Calculations on the (11-20) surface of Ru5Pt (space group P-6m2) (4.1 Å film) with HSE yield an average DOS within approximately ±0.2 eV of the Fermi level of 0.735 states/eV per atom.

With r²SCAN, we obtain for the (1 0 1) face of MgNb2Rh3 (space group P4/mmm, No. 123) (11.2 Å thick layer) a surface formation energy of 2.14 J m-2.

Calculations on Mg4CuIn (space group C2/c, No. 15) with HSE (remark: doubtful: it includes the strain energy of another functional's geometry) yield a heat of formation of -0.09 eV per atom.

With HSE, we obtain for a neutral Sc-on-Y antisite (site 2 of 3) in Y5Sc3As8 (space group R-3m) (32-atom cell) a calculated E_gap (HOMO-LUMO) of 0.000 eV.

Calculations on Ir3Sn4 (space group R-3m) with r²SCAN yield a calculated electronic band gap of 0.00 eV.

With optB88-vdW, we obtain for a (10-10) thin film of TaW6 (~10 Å thick ({541} of the parent cubic lattice), outermost W replaced by Re) a vacuum work function of 4.84 eV.

Calculations on Ti2Ir2CoCuAl2 (space group P-4m2) with AM05 yield an average DOS within approximately ±0.4 eV of the Fermi level of 0.606 states/eV per atom, a spin polarisation in the vicinity of the Fermi level of 14.37 % and a largest local spin magnetic moment μ_spin of 1.024 μB.

With r2SCAN-L, we obtain for neutral H in an interstitial position in WCr4 (space group I4/m, No. 87) (supercell of 25 atoms) an average DOS within approximately ±0.4 eV of the Fermi level of 0.763 states/eV per atom.

With r2SCAN+SOC, we obtain for the (1 0 0) face of La4Ag3Sn (space group I4/mmm, No. 139) (5.4 Å thick layer) an average DOS within approximately ±0.2 eV of the Fermi level of 1.283 states/eV per atom.

Calculations on a substitutional Ga impurity (site 4 of 4) in Mn (space group I-43m, No. 217) (1 of 29 replaced) with GGA-PBEsol (remark: doubtful: the cells may be in different spin or electronic states, so their differences needn't come from the stated change) yield an average DOS within approximately ±0.4 eV of the Fermi level of 1.226 states/eV per atom, a spin polarisation in the vicinity of the Fermi level of 2.44 %, a cell spin magnetic moment of 2.194 μB and a largest local spin magnetic moment μ_spin of 2.166 μB.

With r²SCAN, we obtain for Hg4N2ICl (space group P6_3/mmc, No. 194) (remark: doubtful) a m_h* (harmonic average over directions) of 0.854 m_e.

With PBEsol+D3, we obtain for S-site As (next to 3 Ba, 1 Ca and 2 Sr) in Ba2SrCaS4 (space group P2/m, No. 10) (1 of 16 replaced) a calculated width of the largest electronic gap close to E_F of 1.463 eV and a calculated E_gap (HOMO-LUMO) of 0.000 eV.